DFT results

According to WC, Hg3SI in Pm-3m, No. 221 (remark: doubtful) has a density of states within about 0.4 eV of the Fermi level of 0.305 states/eV per atom. At the PBEsol level, V(Co)^{0} in CoNiCu in P3m1, No. 156 (27-atom cell) shows a density of states within about 0.4 eV of the Fermi level of 1.048 states/eV per atom, a spin polarisation near the Fermi level of -61.67 %, a net spin moment of the cell of 17.96 μB and a largest spin moment on one atom of 1.681 μB.